Simulation summary

Zr₂Pt₂GaBi (I4̄2d, tetragonal), +1% equibiaxial strain in (110) / r2SCAN+D3(BJ)-ATM / mh* (harmonic average over directions) 0.428 mₑ / elastic strain energy 3.031 meV atom⁻¹ / average of the two in-plane principal stresses (tension taken as positive) 2.253 GPa
C₁₀H₄I₂N₄S₄ (P2₁/c, monoclinic) / r2SCAN+D3(BJ) (remark: doubtful: it relaxed to a cell whose proportions differ from the given one's by over 8%) / mh* (harmonic average over directions) 0.871 mₑ
zinc-blende CdS (F-43m), +1.5% shear strain between [110] and [001] / LDA / mh* (harmonic average over directions) 0.262 mₑ / elastic strain energy 0.453 meV atom⁻¹ / σ_shear 0.404 GPa [expt.: unstrained CdS (wurtzite, zincblende): hole mass 0.8 m_e (300 K)]
Sb2InSe4Cl (C2/m) / GGA-PBEsol (remark: doubtful) / mh* (harmonic average over directions) 0.694 mₑ
PbCd₄Se₅ (Imm2, orthorhombic), -3% [001] uniaxial strain / TM (remark: doubtful) / mh* (harmonic average over directions) 3.118 mₑ
Ge₄RuP₄ (P1, triclinic), -0.75% [100] uniaxial strain / r²SCAN / mh* (harmonic average over directions) 1.071 mₑ / elastic strain energy 0.543 meV atom⁻¹ / σ_uniaxial (tensile > 0) -1.175 GPa
Bi₄SSe₃Te₂ (R3m, rhombohedral) / vdW-DF-cx / mh* (harmonic average over directions) 0.485 mₑ
AgAlSnS₄ (C2, monoclinic), with the lattice vectors of AgAlGeS₄ / GGA-PBEsol / mh* (harmonic average over directions) 1.507 mₑ
CSe2 (Pnma) / rVV10 / mh* (harmonic average over directions) 1.029 mₑ
carbon dioxide-I, at 1.5 GPa / v2-sregTM (remark: doubtful) / mh* (harmonic average over directions) 4.241 mₑ
PbBeZnSe3 (P3m1) / TASK / mh* (harmonic average over directions) 0.459 mₑ
CsKNb₂O₆ (Amm2, orthorhombic) / r²SCAN (remark: doubtful) / mh* (harmonic average over directions) 1.735 mₑ
C₂Br₃N (P2₁/c, monoclinic), at 1.5 GPa / HISS+SOC (remark: doubtful) / mh* (harmonic average over directions) 2.368 mₑ
C₆H₅I₂N (P2₁2₁2₁, orthorhombic) / PBEsol+D3 / mh* (harmonic average over directions) 4.375 mₑ
NaClF (I4/mmm, tetragonal) / PBEsol+D3(BJ) / mh* (harmonic average over directions) 1.767 mₑ
C5H10CdN4O4S2 (P212121) / vdW-DF-cx (remark: doubtful) / mh* (harmonic average over directions) 5.875 mₑ